DFT results

hybrid DFT (HSE06) run on CdO7Pt3 (#148) finished: calculated band-gap energy = 3.0 eV
DFT (r2SCAN) run on CoMnP8 (#2) finished: calculated band-gap energy = 0.0 eV
hybrid DFT (HSE06) run on BaLa2MnS4Te (#140) finished: calculated band-gap energy = 1.7 eV
hybrid DFT (HSE06) run on O4S3Y4 (#38) finished: calculated band-gap energy = 3.1 eV
hybrid DFT (HSE06) run on AgCsCuTaTe4 (#28) finished: calculated band-gap energy = 1.7 eV
DFT (r2SCAN) run on AlLi2S4Sc (#5) finished: calculated band-gap energy = 2.2 eV
hybrid DFT (HSE06) run on As4B2GeO11 (#5) finished: calculated band-gap energy = 4.9 eV
hybrid DFT (HSE06) run on ilmenite-type zinc metagermanate (#148) finished: calculated band-gap energy = 4.5 eV
DFT (r2SCAN) run on LaNiN (P42/mmc) finished: calculated band-gap energy = 0.0 eV
hybrid DFT (HSE06) run on AgZn3AuO5 (Cm) finished: calculated band-gap energy = 2.4 eV
r2SCAN+rVV10 run on K3O (#193) finished: calculated band-gap energy = 0.0 eV
hybrid DFT (HSE06) run on Ag2SeSiTe2 (#36) finished: calculated band-gap energy = 1.1 eV
DFT (r2SCAN) run on Ba2F6Hg (#14) finished: calculated band-gap energy = 3.8 eV
hybrid DFT (HSE06) run on Ge2Si (P42/ncm) finished: calculated band-gap energy = 1.3 eV
hybrid DFT (HSE06) run on stannite Cu2ZnGeSe4 (I-42m) finished: calculated band-gap energy = 0.8 eV; vs measured: Cu2ZnGeSe4 (phase not stated): band gap 1.63 eV (direct)
DFT (r2SCAN) run on HfN2Ti (#194) finished: calculated band-gap energy = 0.0 eV
hybrid DFT (HSE06) run on CsGeSb3Sn2 (#62) finished: calculated band-gap energy = 1.0 eV
hybrid DFT (HSE06) run on AgBi2LiO4 (#45) finished: calculated band-gap energy = 2.2 eV
r2SCANh run on BaF4O3Ti2 (#42) finished: calculated band-gap energy = 4.6 eV
DFT (r2SCAN) run on CsO6SbTi2 (#173) finished: calculated band-gap energy = 3.5 eV
hybrid DFT (HSE06) run on MgO2Zn (#115) finished: calculated band-gap energy = 3.7 eV; vs measured: Mg0.5Zn0.5O (alloy): band gap 4.5 eV (film, metastable solid solution)
hybrid DFT (HSE06) run on CrMnSiV2 (#8) finished: calculated band-gap energy = 0.0 eV
DFT (r2SCAN) run on CoGaLiNb (#216) finished: calculated band-gap energy = 1.1 eV
DD-RSH-CAM with spin-orbit coupling run on AcAlN2 (#19) finished: calculated band-gap energy = 3.2 eV
hybrid DFT (HSE06) run on KTlIn2TeSe3 (C2) finished: calculated band-gap energy = 2.5 eV
hybrid DFT (HSE06) run on Sn4O7 (P2/m) finished: calculated band-gap energy = 1.0 eV
hybrid DFT (HSE06) run on Ca4F6O2 (#194) finished: calculated band-gap energy = 6.2 eV
G0W0 with spin-orbit coupling run on 4H-gallium nitride finished: calculated band-gap energy = 3.4 eV; vs measured: GaN (wurtzite, P63mc): band gap 3.5 eV (300 K)
hybrid DFT (HSE06) run on MgO3Pd (#161) finished: calculated band-gap energy = 2.2 eV
DFT (r2SCAN) run on IrRh6RuV (#65) finished: calculated band-gap energy = 0.0 eV
HSE06+D3 run on Bi2KLi4Mg2Sb (#160) finished: calculated band-gap energy = 1.4 eV
hybrid DFT (HSE06) run on MgGe3Te4 (Cm) finished: calculated band-gap energy = 0.5 eV